Compound	Case	Method	Remark	Activation enthalpy at 298 K (from separated reactants, singlet path) [kJ/mol]
gas-phase ligand exchange Al(CH3CH(CH3)O)(CH3)2 + SiCl(CH3)3 → Al(CH3CH(CH3)O)(CH3)Cl + Si(CH3)4	-	PW6B95-D3(BJ)//ωB97X-D3(BJ)	not checked against measurements	72.3
gas-phase metathesis of SiH₃N(CH₃)₂ with In(CH₃)₃ yielding SiH₂(CH₃)(N(CH₃)₂) and InH(CH₃)₂	-	r2SCAN-D4//ωB97X-D3(BJ)	not checked against measurements	72.1
the gas-phase ligand exchange MoOCl4 + GeH4 → MoH(O)Cl3 + GeH3Cl	-	PBE0-D3(BJ)//ωB97X-D3(BJ)	not checked against measurements	83.0
the gas-phase silylation NiCl2 + Si2Cl6 → Ni(SiCl3)Cl + SiCl4	-	r2SCAN-D4//ωB97X-D3(BJ)	not checked against measurements; spin-contaminated	58.4
gas-phase ligand exchange MoO2(acac)2 + SiH(CH3)3 → MoH(O)2(acac) + Si(CH3)3(OC(CH3)(CHC(CH3)(O)))	acac: acetylacetonate	r2SCAN-D4//ωB97X-D3(BJ)	not checked against measurements; part of the path wasn't followed, so the barrier may be higher	130.7
the gas-phase protolysis SnCl4 + HN(CH3)2 → Sn(N(CH3)2)Cl3 + HCl	-	r2SCAN-D4//ωB97X-D3(BJ)	the same calculation in ωB97M-V missed its lab check on activation energies; the saddle lies below the separated products	22.8
reaction TaBr₅(g) + Si₂Cl₆(g) → Ta(SiCl₃)Br₄(g) + SiBrCl₃(g)	-	r2SCAN-D4//ωB97X-D3(BJ)	not checked against measurements	184.4
exchange reaction SiHF₃(g) + BH₃(g) → SiH₂F₂(g) + BH₂F(g)	-	r2SCAN-D4//ωB97X-D3(BJ)	not checked against measurements	44.4
homogeneous gas reaction in which Pt(CH₃)₂(CO)₂ oxidatively adds GeH₄ to afford PtH(GeH₃)(CH₃)₂(CO)₂	-	PW6B95-D3(BJ)//ωB97X-D3(BJ)	the same calculation in ωB97M-V missed its lab check on activation energies	88.3
the gas-phase insertion Nb(CH3)3Cl2 + SiF2 → Nb(SiF2CH3)(CH3)2Cl2	-	PBE0-D3(BJ)//ωB97X-D3(BJ)	the same calculation in ωB97M-V missed its lab check on activation energies	-8.9
gas-phase ligand exchange Al(CH3CH(CH3)O)(CH3)2 + SiCl(CH3)3 → Al(CH3)2Cl + Si(CH3)3(OCH(CH3)2)	-	PBE0-D3(BJ)//ωB97X-D3(BJ)	not checked against measurements	-15.5
exchange reaction ZrHF₃(g) + SiH₄(g) → ZrH₂F₂(g) + SiH₃F(g)	-	CCSD(T)//ωB97X-D3(BJ)	not checked against measurements; the saddle lies below the separated products; its basis overbinds saddles with such heavy atoms, so the barrier is probably too low	94.5
gas-phase formation of Ti(CH₃O)₂I₂ and HI from Ti(CH₃O)I₃ and CH₃OH by protonolysis	-	r2SCAN-D4//ωB97X-D3(BJ)	the same calculation in ωB97M-V missed its lab check on activation energies	-2.4
the gas-phase ligand exchange Ga(CH3)3 + SiF4 → Ga(CH3)2F + SiF3CH3	-	PW6B95-D3(BJ)//ωB97X-D3(BJ)	not checked against measurements	63.7
protolytic cleavage of a ligand from Rh(CH₂CHCH₂)(CO)₂ by CH₃C(O)OH yielding Rh(CH₃C(O)O)(CO)₂ and CH₃CHCH₂ in the gas phase	-	PW6B95-D3(BJ)//ωB97X-D3(BJ)	the same calculation in ωB97M-V missed its lab check on activation energies; part of the path wasn't followed, so the barrier may be higher	68.7
gas-phase silylation Ru(CH₂CHCH₂)₂(COD) + SiH₄ → Ru(CH₂CHCH₂)(SiH₃)(COD) + CH₃CHCH₂	cod: 1,5-cyclooctadiene	PBE0-D3(BJ)//ωB97X-D3(BJ)	not checked against measurements; part of the path wasn't followed, so the barrier may be higher	62.4